* TiNb3Te3I5 (Cm): r2SCAN+rVV10 volume 29.9 Å³ per atom
* Si2S (P63/mmc), (10-13) surface: r2SCAN+rVV10 (remark: perhaps lowered by a distortion) surface energy per unit area 0.65 J/m^2
* YMgGe (I4/mmm): r2SCAN mass density 4.63 g/cm3, E_hull (compound itself excluded from the hull) -21 meV/atom, cohesive energy 3.99 eV per atom, DOS at EF 0.34 per eV per atom
* Rb2Tl2PbO6 (C2/m): HSE06 theoretical band gap 2.15 eV
* TaNbMo2C2N2 (Pmm2): r2SCAN B0 351 GPa
* GdTa7O19 (P-6c2): r2SCAN (remark: the magnetic order is undecided) magnetic moment 0.26 μB per atom
* TiNb (Cmmm): r2SCAN heat of formation 0.05 eV per atom
* Cs2ZnBr4 (Pnma): r2SCAN+rVV10 B0 15 GPa
* CeTh4O10 (I4/mmm): a photodiode's simulation (drift-diffusion, with HSE06's gap and AMSET on r2SCAN's bands) photodiode 3 dB bandwidth 1.38 GHz, bandwidth-efficiency product (BEP) 1.38 GHz, saturation current density J_sat 222.1 A/cm², quantum efficiency η at λ = 248 nm 100 %
* KNb3O6(SeO3)2 (R32), (0001) surface: r2SCAN surface energy per unit area 0.23 J/m^2
* ordered Mg0.8Cd0.2Se (P3m1): HSE06 theoretical lowest direct bandgap 2.62 eV
* Li4LuSc3C2O4 (C2/m): r2SCAN B0 132 GPa
* Be2PdSe2S(116) slab (P-4m2): r2SCAN surface energy per unit area 0.63 J/m^2
* Nd7ThB48 (Pm-3m): r2SCAN shear modulus of elasticity 122 GPa, tensile modulus 300 GPa
* Hg2CdZnSeS3 (P21): r2SCAN+rVV10 mass density 6.42 g/cm3, E_hull (compound itself excluded from the hull) 42 meV/atom, cohesive energy 2.57 eV per atom
* ZnBe4Se5 (I-4m2), temperature: 300, grain: 20: Boltzmann equation in PET-MAD, on a structure that the potential relaxed and DFT didn't average κL at 300 K (MLIP, BTE) 30.01 W/(m·K), MLIP-BTE lattice thermal conductivity κL in the best-conducting direction at 300 K 36.19 W/(m·K), lowest principal lattice thermal conductivity (LTC) at 300 K from a phonon BTE calculation with a machine learning potential (MLP) 17.65 W/(m·K), MLIP-based Boltzmann-transport lattice thermal conductivity anisotropy (highest/lowest direction) at 300 K 2.05, mean phonon thermal conductivity κph at 300 K for isotopically pure material (Boltzmann transport, machine-learned force field) 37.20 W/(m·K), average phonon linewidth as a percentage of frequency at 300 K from a BTE calculation with a machine learning potential (MLP) 0.38 %
* monoclinic iron(III) phosphate: r2SCAN+U mass density 3.01 g/cm3, E_hull (compound itself excluded from the hull) 11 meV/atom [measured: density = 3.049 g/cm³ (γ, crystal structure)]
* AlVTe2O8 (P21/c): r2SCAN+D4 magnetic moment 0.00 μB per atom
* LiAl3GeSb2 (Imm2), carriers: holes: PBEsol, with HSE06's band energies weighted mobility of holes 150 cm²/(V s), hole momentum relaxation time 150 fs, absolute value of the Seebeck coefficient S at p = 10¹⁸ cm⁻³ (p-type, same model) 300 uV/K, hole density-of-states effective mass (HSE06 bands) 0.31 m_0
* Pd2Be3B (P63/mmc): r2SCAN B0 194 GPa
* ScTiN2 (R-3m), spin-orbit: if heavy: anisotropic Eliashberg theory in r2SCAN r2SCAN superconducting critical temperature from the anisotropic Eliashberg equations with any spin–orbit coupling (SOC) correction applied 2.1 K
* Cs2WO2Cl4 (Imm2): PBE0 magnetic moment 0.00 μB per atom
* PdBe2 (I4/mmm), spin-orbit: if heavy: r2SCAN logarithmic average phonon frequency ω_log in r2SCAN, including any spin-orbit correction 21.3 meV, clean-limit London penetration depth (r2SCAN, with any spin-orbit correction) 32 nm, ξ_clean (r²SCAN, incl. spin-orbit coupling correction, if any) 295 nm, superconducting gap variation across the Fermi surface (r2SCAN, SOC-corrected where applicable) 49 %, λ × mean-squared phonon energy from r2SCAN (SOC correction included, if any) 620 meV²
* Li2Ti2NbPd2AuCdAl2 (Imm2): B3LYP heat of formation -0.49 eV per atom